{"formula": "Cu2GaY2", "sg": "No. 71", "case": "(100) surface plane, slab thickness = 6.2 Å", "xc": "GGA-PBEsol", "surface energy σ [J m⁻²]": 1.42}
{"formula": "Pt2ScSi2", "sg": "No. 129", "case": "(100) surface plane, slab thickness = 5.8 Å", "xc": "HSE", "calculated band gap Eg [eV]": 0.00}